crystal & symmetry & case & method & remark & energy of formation [eV] \\
\hline
Ca3YAl8 & P3m1 & neutral Ca vacancy (next to 12 Al, 3 Ca and 1 Y), 36-atom cell, from the pure elements & DFT-r2SCAN & - & 1.92 \\
rhombohedral ordered InTe₀.₅Se₀.₅ & R3̄m & neutral In vacancy defect, 28-atom supercell, elemental reference states & DFT-r2SCAN & - & 0.02 \\
monoclinic Mg₃Zn₈Ga & Cm & neutral Zn vacancy defect (site 2 of 6), 36-atom supercell, elemental reference states & DFT-HSE06 & doubtful: it includes the strain energy of another functional's geometry & 0.21 \\
LaIr3Ni2 & P6/mmm & neutral La vacancy, 36-atom cell, from the pure elements & PET-OMat-S (machine-learned potential) & - & 6.12 \\
InGaB2As4 & P1 & neutral Ga vacancy, 32-atom cell, from the pure elements & DFT (LDA) & doubtful: it includes the strain energy of another functional's geometry & 2.26 \\
triclinic Hf₃Ta₂NbC₆ & P1̄ & neutral Ta vacancy defect, 24-atom supercell, elemental reference states & SevenNet-0 (machine-learned potential) & - & 5.18 \\
Ca2RhIn3 & R-3m & neutral In-on-Rh antisite, 24-atom cell, from the pure elements & OFR2 & doubtful: it includes the strain energy of another functional's geometry & 0.31 \\
tetragonal Y₂Cu₃Zn₄Al & P4̄m2 & neutral interstitial Al, 40-atom supercell, elemental reference states & DFT-HSE06 & doubtful: it includes the strain energy of another functional's geometry & 0.83 \\